Computed values

Cr2Ru4BeSn (space group P4/mmm)
functional: PBEsol
energy of mixing from CrRu2Sn and CrRu2Be in the Fm-3m structure: 66.71 meV/atom